Computed values

Within transition-state theory on r2SCAN+rVV10, the reaction MoCl5 → MoCl4* + Cl* at a full inhibitor layer of acetylacetone (enol) (bound by Hacac → C5H7O2* + ½ H2; 2.5 per nm²), less one molecule per cell, on clean (0001) surface of ruthenium (1.57 nm² supercell, gas pressure 10 Pa) (remark: not checked against measurements; with estimated vibrations) is found to have a log10(k_−1/s⁻¹) for the reverse step at 400 °C of 8.2 and a log10 of the reactive sticking probability at 400 °C of 0.0.